[LDA] TeSe in P3221, no. 154, (0001) in-plane biaxial strain of +1.6%, no out-of-plane cell relaxation: frequency of the lowest Γ-point optical mode (negative values denote imaginary frequencies) = 43.19 cm-1
[SevenNet-0 (machine-learned potential)] TaZrW2 in P2/m, no. 10: frequency of the lowest Γ-point optical mode (negative values denote imaginary frequencies) = 50.00 cm-1
[MACE-MPA-0 (machine-learned potential)] ordered Rb0.5K0.5Au in Fm-3m, no. 225, 3 GPa: frequency of the lowest Γ-point optical mode (negative values denote imaginary frequencies) = 39.84 cm-1
[MACE-MPA-0 (machine-learned potential)] HfTi2TaO8 in Imm2, no. 44: frequency of the lowest Γ-point optical mode (negative values denote imaginary frequencies) = 49.81 cm-1
[PBEsol] Hg2FI in I4mm, no. 107: frequency of the lowest Γ-point optical mode (negative values denote imaginary frequencies) = -38.88 cm-1, mean electronic dielectric constant ε∞ = 5.997, zero-frequency electronic refractive index (directional average) = 2.449, extraordinary minus ordinary refractive index = 0.515
[PBEsol] Bi2O2Se in I4/mmm, no. 139, uniaxially strained by +4.5% along [001], zero transverse strain: frequency of the lowest Γ-point optical mode (negative values denote imaginary frequencies) = 12.32 cm-1
[PET-OMAD-S (machine-learned potential)] NaYBi6 in P4/mmm, no. 123: frequency of the lowest Γ-point optical mode (negative values denote imaginary frequencies) = 37.29 cm-1
[PET-MAD-S 1.6 (machine-learned potential)] TaHf3Si3Ge in Pm, no. 6: frequency of the lowest Γ-point optical mode (negative values denote imaginary frequencies) = 98.44 cm-1
[PET-OMat-S (machine-learned potential)] ScGaP in P-62m, no. 189: frequency of the lowest Γ-point optical mode (negative values denote imaginary frequencies) = -85.24 cm-1
[MACE-MPA-0 (machine-learned potential)] ordered Ba1.5Sr0.5HfO4 in Amm2, no. 38: frequency of the lowest Γ-point optical mode (negative values denote imaginary frequencies) = -79.28 cm-1
[PBEsol] WTeSe, sheet: frequency of the lowest Γ-point optical mode (negative values denote imaginary frequencies) = 81.50 cm-1
[rev-vdW-DF2] CdI2-type PtSe2, uniaxial strain ∥ [0001]: -1%: frequency of the lowest Γ-point optical mode (negative values denote imaginary frequencies) = 162.1 cm-1
[PBE] WC-type NbN in P-6m2, no. 187, (0001) plane strained biaxially by +1%: frequency of the lowest Γ-point optical mode (negative values denote imaginary frequencies) = 492.2 cm-1
[PBE] B2 WMo in Pm-3m, -0.75% biaxial strain in the (001) plane: frequency of the lowest Γ-point optical mode (negative values denote imaginary frequencies) = 185.8 cm-1
[PBEsol] ordered Sc0.5In0.5N in P4/mmm, no. 123 (remark: doubtful): frequency of the lowest Γ-point optical mode (negative values denote imaginary frequencies) = 150.4 cm-1
[MACE-MPA-0 (machine-learned potential)] columbite TiO2, uniaxial strain ∥ [001]: +0.8%: frequency of the lowest Γ-point optical mode (negative values denote imaginary frequencies) = 106.3 cm-1